Calculated properties

Al5SbPAs3 (Cm) | DFT-r2SCAN (remark: doubtful: it includes the strain energy of another functional's geometry) | mixing enthalpy with respect to Cm Al$_5$P$_2$As$_3$ and Cm Al$_5$Sb$_2$As$_3$: 11.34 meV/atom